Simulation summary

* c-diindium trioxide, Mo_In defect, charge +2, spin 1/2, on the In site with 6 O at a mean 2.19 Å, about C2 symmetry, nucleus: In with 6 O at 2.16 to 2.31 Å, 3.82 Å from the atom with the most spin, mean of 2 alike: PBEsol on HSE06 geometries ¹¹⁵In nuclear quadrupole coupling constant 168 MHz, spin density integrated over the atom's Voronoi cell 0.001 electrons